HfTi2C in Cmmm was studied in r2SCAN, where its root-mean-square Fermi velocity equals 3.46 10⁵ m/s.
Within r2SCAN, the Sc2Ti3Ge4 (30-2) surface in P21/c is found to have a surface energy of 1.7 J/m2.
Cd2Zn2TeS3 in C2 was studied in derived from AMSET without the carriers' screening of phonons (r2SCAN's bands fitted to HSE06's, with spin-orbit coupling), and from the phonons' Boltzmann equation (r2SCAN+rVV10), where its peak figure of merit with holes at 600 K for the lattice scaled from 300 K equals 0.149.
Zr2InN MAX phase was studied in r2SCAN, where its London penetration depth without defects in r2SCAN, with any correction for spin-orbit coupling equals 63 nm, its coherence length without defects in r2SCAN, with any correction for spin-orbit coupling equals 963 nm, its product of λ and the phonons' mean square energy in r2SCAN, with any correction for spin-orbit coupling equals 359 meV², its logarithmic mean energy of the phonons that couple in r2SCAN, with any correction for spin-orbit coupling equals 21.0 meV and its thermodynamic critical field at 0 K equals 4 mT.